Compound & Symmetry & System & Method & Remark & Result \\
\hline
Ni$_2$GeSi(010) & Pmn2$_1$, #31 & 10.5 Å slab & GGA-PBE & - & DOS near E$_F$ (about ±0.2 eV) 0.427 states/eV per atom \\
NiPtSi$_2$ & Pmc2$_1$, #26 & - & DFT-LDA & - & DOS near E$_F$ (about ±0.2 eV) 0.257 states/eV per atom \\
Sn$_8$AuPd(010) & C222, #21 & 11.5 Å slab & r²SCAN & - & DOS near E$_F$ (about ±0.2 eV) 0.405 states/eV per atom \\
IrAgCo(100) & Imm2, #44 & 6.7 Å slab & GGA-PBEsol & - & DOS near E$_F$ (about ±0.2 eV) 1.312 states/eV per atom; maximum spin magnetic moment on a single atom 2.021 μB \\
L12 AlZr$_3$(111) & - & 10.0 Å slab & GGA-PBEsol & - & DOS near E$_F$ (about ±0.2 eV) 1.509 states/eV per atom \\
Mn$_3$CdTe$_4$(10$\bar{1}$0) & P$\bar{3}$m1, #164 & 11.0 Å slab & GGA-PBE & not the ground state & DOS near E$_F$ (about ±0.2 eV) 0.542 states/eV per atom; spin polarization P close to the Fermi level 25.94 %; maximum spin magnetic moment on a single atom 4.074 μB \\
CoCuSi2 & Pmc21 & (010) surface, 17.0 Å film & WC & - & DOS near E$_F$ (about ±0.2 eV) 0.425 states/eV per atom \\
WMo & Imma & (001) surface, 4.4 Å film & GGA-PBEsol & - & DOS near E$_F$ (about ±0.2 eV) 0.861 states/eV per atom \\
RuAsN & Pmn21 & (100) surface, 7.1 Å film & GGA-PBEsol & - & DOS near E$_F$ (about ±0.2 eV) 0.550 states/eV per atom \\
MoP$_2$ (molybdenum diphosphide) & Cmc2$_1$, #36 & (010)-oriented surface, 16.7 Å slab & GGA-PBEsol & - & DOS near E$_F$ (about ±0.2 eV) 0.240 states/eV per atom \\
rock-salt HfC & Fm-3m & (110) surface, 19.4 Å film & DFT-LDA & - & DOS near E$_F$ (about ±0.2 eV) 0.266 states/eV per atom \\
NbMnSi$_2$ & P2$_1$, #4 & - & r²SCAN & - & DOS near E$_F$ (about ±0.2 eV) 0.433 states/eV per atom; spin polarization P close to the Fermi level 11.40 %; maximum spin magnetic moment on a single atom 2.450 μB \\
B19 PtTi(001) & - & 4.8 Å slab & r²SCAN & - & DOS near E$_F$ (about ±0.2 eV) 0.767 states/eV per atom \\
In$_3$Ni$_2$ & - & slab model of the (0001) surface, t ≈ 10 Å, outermost In atoms replaced with Au & vdW-DF & - & DOS near E$_F$ (about ±0.2 eV) 0.530 states/eV per atom \\
Ni$_4$WHf(100) & C2/m, #12 & 15.6 Å slab & GGA-PBEsol & - & DOS near E$_F$ (about ±0.2 eV) 0.635 states/eV per atom \\
MoTiC & P3m1, #156 & - & GGA-PBE & - & DOS near E$_F$ (about ±0.2 eV) 0.625 states/eV per atom; average Fermi velocity 1.985 10⁵ m/s; elastic stiffness constant C$_{11}$ 399.2 GPa; elastic stiffness constant C$_{12}$ 149.8 GPa; elastic stiffness constant C$_{13}$ 114.8 GPa; elastic stiffness constant C$_{33}$ 396.7 GPa \\
TiSi & Cmmm & (010) surface, 4.1 Å film & DFT-LDA & - & DOS near E$_F$ (about ±0.2 eV) 0.554 states/eV per atom \\
Pb$_3$NiP$_4$(100) & I$\bar{4}$2m, #121 & 8.9 Å slab & r²SCAN & - & DOS near E$_F$ (about ±0.2 eV) 0.400 states/eV per atom \\
VTiO$_4$(010) & Cmmm, #65 & 13.0 Å slab & vdW-DF & - & DOS near E$_F$ (about ±0.2 eV) 0.359 states/eV per atom; spin polarization P close to the Fermi level 99.98 %; maximum spin magnetic moment on a single atom 1.083 μB \\
theta-TaN & P-6m2 & - & WC & - & DOS near E$_F$ (about ±0.2 eV) 0.036 states/eV per atom \\
Pt$_2$Mo & - & slab model of the (001) surface, film thickness ~12 Å & optB88-vdW & - & DOS near E$_F$ (about ±0.2 eV) 0.852 states/eV per atom \\
AlCoFe$_2$(110) & P4/mmm, #123 & 3.9 Å slab & BLYP & - & DOS near E$_F$ (about ±0.2 eV) 0.924 states/eV per atom; spin polarization P close to the Fermi level -48.95 %; maximum spin magnetic moment on a single atom 2.432 μB \\
NiRuHf$_2$ & P4/mmm, #123 & - & RPBE & - & DOS near E$_F$ (about ±0.2 eV) 0.725 states/eV per atom \\
Pb$_2$MoZrHf$_2$ & Immm, #71 & - & DFT-LDA & - & DOS near E$_F$ (about ±0.2 eV) 0.519 states/eV per atom \\
TiGeSi(001) & C2/c, #15 & 8.6 Å slab & r2SCAN+rVV10 & - & DOS near E$_F$ (about ±0.2 eV) 0.801 states/eV per atom \\
Hf4NbC3N2 & Imm2 & - & r²SCAN & - & DOS near E$_F$ (about ±0.2 eV) 0.247 states/eV per atom \\
orthorhombic molybdenum hemicarbide(010) & - & 6.1 Å slab & GGA-PBE & - & DOS near E$_F$ (about ±0.2 eV) 0.783 states/eV per atom \\
η-Sn$_4$Au(001) & Ccce, #68 & 13.3 Å slab & rev-vdW-DF2 & - & DOS near E$_F$ (about ±0.2 eV) 0.564 states/eV per atom \\
LaLu(11$\bar{2}$0) & P$\bar{6}$m2, #187 & 8.9 Å slab & GGA-PBEsol & - & DOS near E$_F$ (about ±0.2 eV) 1.800 states/eV per atom \\
Mg$_2$Sr Laves phase(10$\bar{1}$0) & - & 5.6 Å slab & GGA-PBE & - & DOS near E$_F$ (about ±0.2 eV) 0.851 states/eV per atom \\
Co$_4$Ir(001) & C2/m, #12 & 5.4 Å slab & GGA-PBE & doubtful & DOS near E$_F$ (about ±0.2 eV) 1.380 states/eV per atom \\
VZrSe$_4$(010) & Pc, #7 & 19.0 Å slab & GGA-PBEsol & - & DOS near E$_F$ (about ±0.2 eV) 0.379 states/eV per atom; spin polarization P close to the Fermi level 93.02 %; maximum spin magnetic moment on a single atom 1.399 μB \\